Simulation summary

r2SCAN+rVV10 predicts that RhLaCa (space group P3m1) has an optical absorption per unit volume of a small spherical particle in water between 400 and 700 nm of 22 μm²/μm³ and an optical absorption per unit volume of a small spherical particle in water between 700 and 1350 nm of 6.7 μm²/μm³.

r2SCAN predicts that AgSbSe₂ (space group I4₁/amd) has a mean net atomic charge of Ag from Bader analysis of 0.40 e, a mean net atomic charge of Sb from Bader analysis of 0.96 e and a mean net atomic charge of Se from Bader analysis of -0.68 e.

r2SCAN+rVV10 shifted to the HSE06 gap gives U₃LiNa₃Se₈ (space group R3̄m) a refractive index in the long-wavelength limit of 2.50, a high-frequency dielectric constant of 6.26, a n at 589 nm of 3.16, a long-wavelength Δn of 0.447, a birefringence value (Δn) at λ = 589 nm of 1.213 and a direct absorption onset at α = 1 μm⁻¹ of 2.21 eV.

HSE06 predicts that Pt₂SrO₄ (space group P1̄) has a computed energy band gap of 0.00 eV.

r2SCAN gives PtZr₆Se₂ (space group P6̄2m) a shear modulus μ of 63.2 GPa, an elastic modulus (E) of 163 GPa, a lateral contraction ratio ν of 0.29, a D_calc of 8.23 g cm⁻³, a bulk modulus (K) of 131 GPa and an A^U of 0.03.

r2SCAN gives U₆Pd₄Cs₂S₁₇ (space group P4/mnc) an electron effective mass of 3.60 m_0.

r2SCAN predicts that ZnScInS4 (space group Imma) has an electron effective mass of 0.53 m_0.

r2SCAN predicts that NbBiO₄ (space group C2/c) has an elastic stiffness C11 of 245 GPa, an elastic stiffness C12 of 50.5 GPa, an elastic stiffness C13 of 52.6 GPa, an elastic stiffness C22 of 162 GPa, an elastic stiffness C23 of 92.4 GPa and an elastic stiffness C33 of 222 GPa.